DFT results

Ba$_4$BiO$_6$ (R$\bar{3}$c) by HSE12s+SOC => density of states within about 0.4 eV of the Fermi energy 0.229 states/eV per atom